[PBEsol] monoclinic FrAsSe₃ in P2₁, (1 0 0) surface plane, d_slab = 19.8 Å: surface energy per unit area = 0.28 J/m²
[PBEsol] cubic Co₈N in Fm3̄m, (1 1 1) surface plane, d_slab = 12.3 Å: surface energy per unit area = 2.58 J/m²
[PBEsol] hexagonal TiNbMo₂N₄ in P6̄m2, (112̄0) surface plane, d_slab = 7.1 Å: surface energy per unit area = 2.85 J/m²
[PET-OMat-S (machine-learned potential)] hexagonal CaAu₃Zn₃ in P6₃/m, (0001) surface plane, d_slab = 6.3 Å: surface energy per unit area = 0.71 J/m²
[MACE-MPA-0 (machine-learned potential)] trigonal CaCu₂S₂ in P3̄m1, (112̄0) surface plane, d_slab = 11.5 Å: surface energy per unit area = 0.53 J/m²
[SevenNet-0 (machine-learned potential)] Y5CS5 in C2/m, (100) surface, 5.7 Å film: surface energy per unit area = 1.21 J/m²
[HSE06] cubic MoO₂ in Fm3̄m, (3 1 1) surface plane, d_slab = 8.9 Å: surface energy per unit area = 2.10 J/m²
[LDA] orthorhombic Cu₂GeSe₃ in Imm2, (0 1 0) surface plane, d_slab = 11.7 Å: surface energy per unit area = 0.47 J/m²